Crystal  Symmetry  System  Theory  Remark  Result
K2V3O8 fresnoite(101) surface  -  -  r²SCAN  may be polar  surface formation energy 0.65 J/m2
monoclinic Ag2ZrF7  C2/c, No. 15  -  r2SCAN+rVV10  -  bulk elastic modulus 89 GPa
orthorhombic Zr2TiN3  Immm, No. 71  S at infinite dilution  r²SCAN  -  enthalpy of solution of S substituting for N -0.54 eV; heat of solution of sulfur on the nitrogen sublattice at the solubility limit 2.19 eV; S_N defect relaxation volume ΔV_rel 11.3 Å^3
melilite Sr2CoSi2O7  -  -  r²SCAN  -  E_form -2.92 eV/atom
TaMnPt2  I4/mmm  -  r²SCAN  -  max. atomic moment 3.58 Bohr magnetons; μ_0M_s 0.00 T; magnitude of the spin polarisation of the Fermi-level density of states 0.00 %; lowest energy among non-FM spin configurations, referenced to FM -35 meV per magnetic atom
hexagonal CaPd2Au3(21-31) surface  P6/mmm, No. 191  -  r²SCAN  -  work function Φ 4.47 eV
orthorhombic ScFe2SiC(102) surface  Cmcm, No. 63  -  PET-MAD  -  adsorption energy of intact H2O from a machine-learned potential, with geometries optimized by the same potential -0.91 eV
FeOCl-type zirconium nitride iodide  -  -  r2SCAN+D4  -  bulk elastic modulus 37 GPa